Computed values

## MnBr2 in P-3m1, No. 164
r2SCAN+rVV10 results
remark: in its own antiferromagnetic order
total magnetic moment per atom: 0.0 Bohr magnetons per atom